Within rev-vdW-DF2//r2SCAN+rVV10, the removal of one surface atom as SiF4(g) on 4H-SiC(000-1), with one H on each top C atom, after replacing 9.2 H per nm² by F (0.98 nm² cell) (remark: not checked against measurements; a rebuilt layer, which a real surface needn't reach; an upper bound; its electronic state is in doubt; on the hexagonally stacked one of this polytype's two terraces; this coverage is unstable against its neighbours, or a lower structure was missed) is found to have a lowest removal energy found among the sites, with any ligands supplied by the surface of 8.50 eV. Within r2SCAN with semicore states, an O atom (bonded to 3 In at 2.01 to 2.05 Å) in amorphous In-Ga oxide (In:Ga = 3:1) (defect-free, quenched sample 5) (remark: such values missed their lab check; a learned potential made the glass) is found to have a C_Q(¹⁷O) of 4.99 MHz. H on N's site at the threading edge (a-type) dislocation in hexagonal GaN (P6_3mc, No. 186) (Burgers vector 1/3⟨11-20⟩, line along [0001], glide plane (1-100), core structure: 8 ring, one defect per 10.4 Å of line) was studied in r2SCAN meta-GGA, where its dNN(H), bulk, q = +2 equals 2.09 angstrom and its Löwdin atomic charge on H in the bulk (q = +2) equals -0.15 e. Within rev-vdW-DF2, an adlayer of vtms on Al/Cu-terminated η2-CuAl(001) (axes b < c < a) (1.48 nm² cell, vtms: vinyltrimethylsilane, SiC5H12) is found to have a WF at 2.7 per nm² of 4.44 eV and a mean net charge per adsorbate from Bader analysis, coverage 2.7 per nm² of -1.31 e. the reaction Ru(C6H6)(tmm)* → Ru(cyclo[CCHCHCHCHCH])(tmm)* + H* on Ru(0001) precovered with 7.5 CO per nm² (1.59 nm² cell, tmm: trimethylenemethane) was studied in RPBE//rev-vdW-DF2, where its difference in gas-referenced transition-state energy between the covered and clean surfaces (covered − clean) equals 1.01 eV. A surface Ti atom (bonded to H and 5 N; 0.1 Å above the adsorbate-free surface's top heavy atom) beside the adsorbed product of the step H2S → SH* + H* (H2S dissociates at a bond to H) on bare TiN(100) (coverage 0.86 per nm²) was studied in RPBE ΔSCF on r2SCAN+rVV10 geometries (remark: its lab check passed, but had no case like this; the product may have lower forms), where its ΔBE(Ti 2p3/2) vs. the substrate peak equals 0.19 eV. A free-standing 0.79 nm diameter [100] nanowire of RhSi (Pnma) (20 atoms per repeat, as Rh10Si10) was studied in PBEsol on rescaled r2SCAN geometries (remark: not checked against measurements; partly reconstructed from the ideal cut), where its E − E_bulk per atom at 0 K equals 0.958 eV per atom and its surface excess energy based on nominal area at 0 K equals 2.24 J/m^2. A F–Ti defect pair (F_i–Ti_Zr) in monoclinic O2Zr (P2_1/c, No. 14) (charge -2, spin 1/2, about C1 symmetry) was studied in HSE06 hybrid DFT, where its total net spin on fluorine atoms equals 0.00 electrons, its total net spin on oxygen atoms equals 0.07 electrons, its total net spin on titanium atoms equals 0.90 electrons and its total net spin on zirconium atoms equals 0.02 electrons. a 6-atom Sb cluster on bare TiC(100) (unreacted with the surface) was studied in GGA-PBEsol (remark: the same calculation in r2SCAN+rVV10 missed its lab check; a larger cell may hold a lower, longer shape), where its energy of the heaped or upright form relative to the flat-lying form equals 1.12 eV. the aqueous conversion of [Mn(NH3)5(H2O)]³⁺ (octahedral, quintet) to [Mn(NH3)5]³⁺ (square pyramidal, quintet) (balanced by liquid water) was studied in r2SCAN-D4/SMD//B3LYP-D4 with no outer waters (remark: not checked against measurements), where its standard Gibbs energy change (ΔG°, 25 °C) equals 22.7 kJ/mol. Within HSE06 (partly with r2SCAN force constants) + T-matrix, an Al interstitial (Al_i) in B1 MgO (charge +3) (remark: not checked against measurements; the defect's scattering is probably a little low; a charged defect's resonance can depend on the cell's size) is found to have a lowest phonon resonance frequency (sharp or broad resonance) in the scattering phase shifts of 3.9 THz. the dissociation step H2(a) → 2 H(a) over Mo(321) with an adlayer of 3.6 N(CH3)2 per nm² (1.11 nm² cell) was studied in harmonic transition-state theory on r2SCAN+rVV10//rev-vdW-DF2 (remark: the same calculation in rev-vdW-DF2 missed its lab check on clean surfaces' barriers), where its lg(k_rev/s⁻¹) at 300 °C, site-normalised, unit coverages equals 0.4 and its log10 γ (reaction probability per gas-phase collision with the surface, no blocking by the layer, 300 °C) equals 0.0. Within rev-vdW-DF2, loss of one I atom from adsorbed SiIOH to the surface, forming SiOH* and I*, on Si-terminated Mo5Si3(110) (remark: not checked against measurements) is found to have a ΔE of reaction with adsorbates at infinite separation of -0.65 eV. Within r2SCAN on HSE06 geometries, a H–O defect pair (H_i–O_P) in cubic GaP (charge +1, spin 1/2, about Cs symmetry, nucleus: O with 1 H at 0.99 Å and 2 Ga at 2.03 to 2.04 Å, part of the defect, 3.17 Å from the atom with the most spin) (remark: this charge is never the stable one) is found to have a CQ(¹⁷O) of 5.70 MHz and a Voronoi atomic spin population ρ of 0.076 electrons. Vacancy-assisted Ir migration in tetragonal MoSi2 (I4/mmm, No. 139) (starting from Ir on Si's site and a vacancy of Si, whose lowest pair has Ir moved to Mo's site, rich limits set by the pure elements or spontaneous vacancies, ignoring other compounds) was studied in optB86b-vdW on r2SCAN geometries (remark: the same calculation in r2SCAN missed its lab check; may not be converged with the cell's size; an upper bound; diffusion in real samples may be far faster), where its activation energy of diffusion with equilibrium vacancies, Mo-rich equals 1.63 eV and its activation energy of diffusion with equilibrium vacancies, Si-rich equals 2.31 eV. A vanadium-for-In substitution in bixbyite In2O3 (Ia-3, No. 206) (charge +1, spin 1/2, on the In site with 6 O at a mean 2.19 Å, about C2 symmetry, nucleus: V with 6 O at 1.88 to 2.19 Å, part of the defect and with the most spin) was studied in r2SCAN on HSE06 geometries (remark: not checked against measurements), where its ⁵¹V quadrupolar coupling constant equals -4.20 MHz. An O atom (bonded to 1 In, 1 Ga and 1 Zn at 1.80 to 2.07 Å) in amorphous indium gallium zinc oxide with an atomic ratio of In:Ga:Zn = 5:1:6 (defect-free, quenched sample 7) was studied in r2SCAN with semicore states (remark: such values missed their lab check; a learned potential made the glass), where its C_Q(¹⁷O) equals 4.95 MHz. Within r2SCAN meta-GGA, vacancy-assisted Zn migration in trigonal CW2 (P-31m, No. 162) (on W's site, paired with a vacancy of W) (remark: this method missed its lab check) is found to have a Q at fixed vacancy concentration of 2.72 eV. antipolar orthorhombic (Pbca) ZrO2 with Sr on 6.25% of the cation sites and compensating vacancies on 3.12% of the O sites (clamped to the polar phase's (001) plane at -2% biaxial strain, in its own lowest orientation, one quasi-random Zr30Sr2O62 cell) was studied in DFT-LDA (remark: not checked against measurements), where its energy difference from the polar Pca2_1 film, E − E_film(Pca2_1) equals -51.4 meV per formula unit. Be on B's site next to interstitial H in BN (F-43m) (charge -1, spin 1/2, about C3v symmetry, nucleus: N with 4 B at 1.55 to 1.59 Å, 1.89 Å from the atom with the most spin, mean of 3 alike) was studied in DD-PBE0 on HSE06 geometries (remark: this charge is never the stable one), where its isotropic ¹⁴N hfcc equals 19.7 MHz, its ¹⁴N anisotropic hyperfine constant b (A∥ = a + 2b) equals 2.22 MHz, its ¹⁴N nuclear quadrupole coupling constant equals 0.11 MHz and its Voronoi atomic spin population ρ equals 0.039 electrons. a lone Ga ad-atom on Ir(111) was studied in transition-state theory on PBEsol with r2SCAN+rVV10's prefactor (remark: the same calculation in r2SCAN+rVV10 missed its lab check on barriers; only a scale, as the barrier is under 3 kT), where its single-path hopping rate in the most favourable direction at 400 °C equals 2.1e+11 s⁻¹. the gas-phase protolysis MoCp2Cl2 + HCOOH → Mo(HCOO)Cp2Cl + HCl was studied in ωB97X-D3(BJ), where its r(Mo–O) for the bond formed in the first product equals 2.09 angstrom, its Mo-O Mayer BO (bond formed, product 1) equals 0.65, its Hirshfeld stockholder charge on the first product's molybdenum atom equals 0.55 e, its H-Cl distance (new bond, second product) equals 1.28 angstrom and its Mayer bond order of the second product's new hydrogen–chlorine bond equals 0.99. magnesium and zirconium co-doped Al0.75Sc0.25N, hexagonal BN-like polymorph with planarity enforced, 8.33% and 8.33% of cation sites respectively (stress-free, one quasi-random Al28Sc12Zr4Mg4N48 cell) was studied in r2SCAN+rVV10, where its effective coordination of Mg atoms equals 4.7, its average length of bonds to Mg equals 2.120 angstrom, its effective coordination of N atoms equals 4.5 and its average length of bonds to N equals 2.025 angstrom. Within HSE06 on r2SCAN geometries, In2O3 (Ia-3) with Se on 6.25% of the In sites (1.9×10²¹ cm⁻³) (periodic array of neutral dopants, site beside 6 O, at the undoped r2SCAN lattice, site symmetry 1, no spin-orbit coupling) (remark: not checked against measurements; another form is close in energy, and other methods may prefer it) is found to have a Fermi energy EF above the conduction-band minimum (CBM) of 1.400 eV.